{"formula": "reaction Ti(NH3)(Cp)* → Ti(NH2)(Cp)* + H* on N/Ti-terminated TiN(100)", "xc": "RPBE//rev-vdW-DF2", "remark": "this method puts whole depositions too far uphill", "reaction energy (each species adsorbed separately) [eV]": -0.74}
{"formula": "surface reaction N(CH₃)₂(ads) + N₂H₄(ads) → HN(CH₃)₂(ads) + NH₂NH(ads) on Hf/N-terminated HfN(100)", "xc": "rev-vdW-DF2", "remark": "not checked against measurements; the program warned about an electronic state", "reaction energy (each species adsorbed separately) [eV]": -0.27}
{"formula": "the reaction cyclo[CH(O)CH2CHCHCHCH]* → cyclo[CH(O)CHCHCHCHCH]* + H* on Rh(111)", "xc": "RPBE//rev-vdW-DF2", "remark": "not checked against measurements", "reaction energy (each species adsorbed separately) [eV]": -0.40}
{"formula": "*SiH₃Br → *SiH₂Br + *H over Mo(110)", "xc": "RPBE//rev-vdW-DF2", "remark": "not checked against measurements", "reaction energy (each species adsorbed separately) [eV]": -0.41}
{"formula": "H-covered Si(001)-2×1, with its top layer of Ge", "case": "reaction H* + H* → H2(g) (recombinative desorption) at the two atoms of one dimer (Ge-H and Ge-H), 2.36 nm² cell", "xc": "HSE06-D3(BJ)//r2SCAN+rVV10", "remark": "not checked against measurements", "reaction energy (to the separated products) [eV]": 1.53, "reaction energy (to the adsorbed products, before desorption) [eV]": 1.43, "desorption energy of the gaseous product [eV]": 0.10}
{"formula": "dissociation of adsorbed TiF₃ into adsorbed TiF₂ and an adsorbed F atom on Al-terminated γ-TiAl(110)", "xc": "rev-vdW-DF2", "remark": "this method puts whole depositions too far uphill", "reaction energy (each species adsorbed separately) [eV]": 0.47}
{"formula": "(0001)-oriented 4H-SiC whose topmost Si atoms each carry one chemisorbed H", "case": "reaction Si-H* + Hf(NMe2)4 → Si-NMe2* + HfH(NMe2)3 (Hf(NMe2)4 = tetrakis(dimethylamido)hafnium), 0.98 nm² cell", "xc": "optB88-vdW//r2SCAN+rVV10", "remark": "not checked against measurements; on the hexagonally stacked one of this polytype's two terraces; the gaseous product is hardly bound there", "reaction energy (from the separated reactants to the adsorbed products) [eV]": 1.20}
{"formula": "step in which adsorbed CH₃CH₂C(O)CHCCHCHCH and adsorbed O react to give adsorbed CH₃CHC(O)CHCCHCHCH and adsorbed OH on Ru(0001)", "xc": "RPBE//rev-vdW-DF2", "remark": "not checked against measurements", "reaction energy (each species adsorbed separately) [eV]": 0.36}